1. Mo<sub>3</sub>V<sub>2</sub>Ta<sub>3</sub> (Immm), (010) surface plane, 6.7 Å film: DFT-r2SCAN vacuum work function 4.81 eV
2. Mo2As3 (P21/m), (100) surface, 12.0 Å film: r2SCAN+rVV10 vacuum work function 5.23 eV
3. CoCuSn4, (11-20) film, about 9 Å thick ({110} on the underlying cubic axes), with Al for the outermost Sn: DFT-r2SCAN vacuum work function 4.34 eV
4. Pd7Ni5, (100) film, about 11 Å thick, with Au for the outermost Ni: DFT-PBEsol vacuum work function 5.23 eV